With r2SCAN+rVV10, we obtain for a gain peak (mostly the bend of CH bonded to two C, Pt and Ru; the higher in wavenumber of 2 such) in the infrared difference spectrum (after less before, reacting groups only, field normal to the surface, 20 cm-1 line width) of the step Pt(MeCp)Me3 → C9H15Pt* + H* (Pt(MeCp)Me3 dissociates at a C-H bond of the ring's methyl) on clean Ru(0001) surface (in-plane cell area of 1.0 nm²) (remark: such values missed their lab check in r2SCAN+rVV10; the product may have lower forms) a harmonic wavenumber of 1399 cm^-1.

With transition-state theory with Eckart tunneling on r2SCAN-D4//ωB97X-D3(BJ), we obtain for the gas-phase protolysis SiF(NH2)3 + NH3 → Si(NH2)4 + HF (remark: the same calculation in ωB97M-V missed its lab check on rates; part of the path wasn't followed, so the barrier may be higher) a log10 of the high-pressure-limit rate constant (cm³ molecule⁻¹ s⁻¹) at 100 °C of -27.3, a log10 of the high-pressure-limit rate constant (cm³ molecule⁻¹ s⁻¹) at 200 °C of -24.6, a log10 of the high-pressure-limit rate constant (cm³ molecule⁻¹ s⁻¹) at 300 °C of -22.8 and a log10 of the high-pressure-limit rate constant (cm³ molecule⁻¹ s⁻¹) at 400 °C of -21.5.

Calculations on the gas-phase abstraction In(CH3)3 + NH2 → In(CH2)(CH3)2 + NH3 with transition-state theory with Eckart tunneling on PW6B95-D3(BJ)//ωB97X-D3(BJ) yield a log10 of the high-pressure-limit rate constant (cm³ molecule⁻¹ s⁻¹) at 100 °C of -16.4, a log10 of the high-pressure-limit rate constant (cm³ molecule⁻¹ s⁻¹) at 200 °C of -15.9, a log10 of the high-pressure-limit rate constant (cm³ molecule⁻¹ s⁻¹) at 300 °C of -15.5 and a log10 of the high-pressure-limit rate constant (cm³ molecule⁻¹ s⁻¹) at 400 °C of -15.2.

Calculations on B diffusing interstitially in titanium disilicide (space group Cmcm, orthorhombic) (B displacing Si from its site, rate-limiting saddle for in-plane diffusion in (010), 3 Si and 3 Ti neighbours, host Si pushed off ideal sites) with r2SCAN yield a lower local-mode energy ħω_⊥ of boron transverse to the path (frozen host) of 67 meV and a higher vibrational energy ħω of B perpendicular to the migration path (host atoms fixed) of 105 meV.